crystal, space group, method, result
N4 Sc1 Zr3, #65, PET-OMat-S (machine-learned potential), G_Hill 144.3 GPa; Hill Young's modulus EH 356.9 GPa; Poisson's ratio (Hill) 0.236; longitudinal wave velocity of the polycrystalline aggregate 8.021 km/s; shear sound speed (polycrystalline) 4.713 km/s; Debye characteristic temperature from elastic data 680.0 K
Pb5CdSe6, C2/m, PET-MAD-S 1.6 (machine-learned potential), G_Hill 20.98 GPa; Hill Young's modulus EH 54.88 GPa; Poisson's ratio (Hill) 0.308; longitudinal wave velocity of the polycrystalline aggregate 3.095 km/s; shear sound speed (polycrystalline) 1.631 km/s; Debye characteristic temperature from elastic data 177.8 K
Sr4Ir4AlSnSi2, I4mm, MACE-MPA-0 (machine-learned potential), G_Hill 30.83 GPa; Hill Young's modulus EH 74.44 GPa; highest zone-center phonon frequency of the computed cell 303.1 1/cm; mixing energy relative to Sr2Ir2AlSi and Sr2Ir2SnSi in the P4mm structure -0.527 meV atom⁻¹; Poisson's ratio (Hill) 0.207; longitudinal wave velocity of the polycrystalline aggregate 3.353 km/s
ScAlB4, Pmmm, PET-OMAD-S (machine-learned potential), G_Hill 144.3 GPa; Hill Young's modulus EH 346.1 GPa; highest zone-center phonon frequency of the computed cell 932.9 1/cm; mixing energy relative to ScB2 and AlB2 in the P6/mmm structure -35.15 meV atom⁻¹; Poisson's ratio (Hill) 0.199; longitudinal wave velocity of the polycrystalline aggregate 10.45 km/s
Ag5 F8 La1, #119, DFT (PBEsol), G_Hill 9.81 GPa; Hill Young's modulus EH 28.16 GPa; C11 77.17 GPa; C12 58.41 GPa; C13 72.65 GPa
Dy1 O8 V2 Y1, #119, MACE-MPA-0 (machine-learned potential), G_Hill 48.11 GPa; Hill Young's modulus EH 128.8 GPa; highest zone-center phonon frequency of the computed cell 868.3 1/cm; mixing energy relative to YVO4 and DyVO4 in the I41/amd structure -0.305 meV atom⁻¹; Poisson's ratio (Hill) 0.339; longitudinal wave velocity of the polycrystalline aggregate 6.425 km/s
K2LiSb, R3m, PET-MAD-S 1.6 (machine-learned potential), G_Hill 11.59 GPa; Hill Young's modulus EH 27.04 GPa; C11 35.79 GPa; C12 9.31 GPa; C13 4.39 GPa; C33 20.28 GPa
Ta3NbPd8, C2/m, PET-MAD-S 1.6 (machine-learned potential), G_Hill 73.15 GPa; Hill Young's modulus EH 194.9 GPa; highest zone-center phonon frequency of the computed cell 231.4 1/cm; mixing energy relative to TaPd2 and NbPd2 in the Immm structure -0.195 meV atom⁻¹; Poisson's ratio (Hill) 0.332; longitudinal wave velocity of the polycrystalline aggregate 4.687 km/s
C3 Cd2 N6 Sr1, #12, PET-OMAD-S (machine-learned potential), G_Hill 21.46 GPa; Hill Young's modulus EH 59.06 GPa; highest zone-center phonon frequency of the computed cell 2031 1/cm; mixing energy relative to CdCN2 and SrCN2 in the R-3m structure 1.978 meV atom⁻¹; Poisson's ratio (Hill) 0.376; longitudinal wave velocity of the polycrystalline aggregate 5.041 km/s
As2 Ca1 Ge1 O8, #12, MACE-MPA-0 (machine-learned potential), G_Hill 46.46 GPa; Hill Young's modulus EH 112.9 GPa; Poisson's ratio (Hill) 0.215; longitudinal wave velocity of the polycrystalline aggregate 5.596 km/s; shear sound speed (polycrystalline) 3.371 km/s; Debye characteristic temperature from elastic data 469.4 K
Li1 Rb1 Sb1 Tl1, #160, PET-OMat-S (machine-learned potential), G_Hill 8.34 GPa; Hill Young's modulus EH 21.09 GPa; C11 35.84 GPa; C12 13.68 GPa; C13 6.85 GPa; C33 18.00 GPa
Ag2 Au4 Y1, #139, PET-MAD-S 1.6 (machine-learned potential), G_Hill 25.31 GPa; Hill Young's modulus EH 70.47 GPa; C11 145.3 GPa; C12 99.85 GPa; C13 78.45 GPa; C33 177.4 GPa